Formula & Space group & Functional & Result \\
\hline
NiSiP2 & P-4m2 & HSE06 & computed electronic band gap 0.00 eV \\
ZrRu2Ge & Fm-3m & r²SCAN & energy separation between the two highest valence bands 0.00 eV \\
MgAu2Ga & P63/mmc & r²SCAN & real part of the relative permittivity at 633 nm -6.9; imaginary part of the relative permittivity at 633 nm 21 \\
Sr2PtAu3Ga4 & P-4m2 & r²SCAN & Sr 4d PDOS at EF (states/eV/Sr atom) 0.49; Pt 5d PDOS at EF (states/eV/Pt atom) 0.32; Au 5d PDOS at EF (states/eV/Au atom) 0.10; Ga 4s PDOS at EF (states/eV/Ga atom) 0.063; Ga 4p PDOS at EF (states/eV/Ga atom) 0.53 \\